Nb2VO5 [P21] was studied in r²SCAN+U, where its maximum local magnetic moment equals 2.08 Bohr magnetons, its magnetisation μ$_{0M}$ equals 0.00 T and its magnetic energy difference ΔE = E$_{other}$ − E$_{FM}$ (lowest-energy other order) equals -67 meV per magnetic atom. Within r²SCAN+rVV10, Nb$_2$VS$_4$ [#60] is found to have a maximum local magnetic moment of 2.06 Bohr magnetons, a magnetisation μ$_{0M}$ of 0.00 T and a magnetic energy difference ΔE = E$_{other}$ − E$_{FM}$ (lowest-energy other order) of -137 meV per magnetic atom. Within r2SCAN meta-GGA, Cr$_5$B [#119] is found to have a maximum local magnetic moment of 2.45 Bohr magnetons, a magnetisation μ$_{0M}$ of 0.00 T and a Fermi-level spin polarization magnitude of 0.00 %. YMnF6 [C2/c] was studied in r²SCAN+U (remark: the magnetic order is undecided), where its maximum local magnetic moment equals 3.29 Bohr magnetons, its magnetisation μ$_{0M}$ equals 0.00 T and its magnetic energy difference ΔE = E$_{other}$ − E$_{FM}$ (lowest-energy other order) equals -0.3 meV per magnetic atom. Sr$_3$NiO$_5$ [#12] was studied in r²SCAN+U, where its maximum local magnetic moment equals 1.09 Bohr magnetons, its magnetisation μ$_{0M}$ equals 0.00 T, its Fermi-level spin polarization magnitude equals 0.00 % and its magnetic energy difference ΔE = E$_{other}$ − E$_{FM}$ (lowest-energy other order) equals -5 meV per magnetic atom. Within r2SCAN meta-GGA, Sc$_2$CrFe$_3$ [#194] is found to have a maximum local magnetic moment of 2.68 Bohr magnetons, a magnetisation μ$_{0M}$ of 0.37 T and a Fermi-level spin polarization magnitude of 3 %. Within r2SCAN meta-GGA, V$_4$Mn$_2$C$_3$ [#123] is found to have a maximum local magnetic moment of 2.52 Bohr magnetons, a magnetisation μ$_{0M}$ of 0.44 T and a Fermi-level spin polarization magnitude of 10 %. Within r²SCAN+rVV10, RuNb2O7 [P21] is found to have a maximum local magnetic moment of 1.07 Bohr magnetons, a magnetisation μ$_{0M}$ of 0.00 T and a magnetic energy difference ΔE = E$_{other}$ − E$_{FM}$ (lowest-energy other order) of -4 meV per magnetic atom.